LiAgSe (P4/nmm) by DFT-PBEsol → cell volume per atom 17.3 Å³ per atom